Simulation summary

Crystal  Space group  Case  Functional  Remark  Result
monoclinic Al2 In3 P1 Sb4  C2, #5  -  PBEsol  -  m$_{e}$* 0.04 m_0
monoclinic Ca1 O3 S1  P2$_{1}$/c, #14  -  PBEsol  -  mass per unit volume 3.080 g/cc; mean nearest-neighbour distance 1.699 Å; a-axis lattice constant 6.191 Å; b-axis length 6.650 Å; lattice parameter c 7.910 Å; angle β between the conventional lattice vectors a and c 127.3 degrees
Mg2Cd2TeSe3  Pm  -  PBEsol  -  m$_{e}$* 0.12 m_0
cubic SrSnO$_{3}$  -  -1.5% biaxial strain in the (111) plane  LDA (VWN)  -  m$_{e}$* 0.21 m_0
orthorhombic Al4 S1 Se1 Si2  Aem2, #39  -  PBEsol  -  ΔH$_{f}$ -0.27 eV atom⁻¹
NaSbSeTe  R3m  -  HSE06  -  computed band gap 1.29 eV
MnRuSi2  P21  -  PBEsol  -  near-Fermi-level density of states (DOS, window half-width ≈ 0.2 eV) 0.624 states/eV per atom; near-E$_{F}$ spin polarization -37.15 %; largest atomic spin magnetic moment 0.859 Bohr magnetons
tetragonal Ca1 Cu2 Ge1 S4  I$\bar{4}$2m, #121  -  PBEsol  doubtful: two programs disagree under PBEsol  optical extinction coefficient at a wavelength of 589 nm 0.899
In2AlGa5P6Bi2  Pm  -  PET-MAD-S 1.6 (machine-learned potential)  -  shear modulus (VRH average) 32.39 GPa; Young's modulus (Voigt–Reuss–Hill average) 82.50 GPa; Poisson's ratio (Voigt–Reuss–Hill average) 0.273; aggregate compressional wave velocity V$_{P}$ 4.487 km s⁻¹; speed of sound (shear waves, polycrystal) 2.506 km s⁻¹; Θ$_{D}$ (elastic) 286.6 K
orthorhombic Cd2 Cu3 Ni3  Pmmm, #47  on the lattice of Pt3Ni3Cd2  r²SCAN  -  mean nearest-neighbour distance 2.701 Å; mean distance d$_{avg}$ of the 12 nearest atoms from the Cu site 2.744 Å
rhombohedral C1 Si5  R32, #155  +1% biaxial strain in the (0001) plane, other dimensions held  PBEsol  -  strain energy 2.849 meV atom⁻¹; average in-plane stress (tensile positive) 2.828 GPa
tetragonal Cl6 Cs2 Hg1 Pb1  P4/mmm, #123  P4/mmm order with 33% unlike pairs  AM05  -  computed band gap 0.33 eV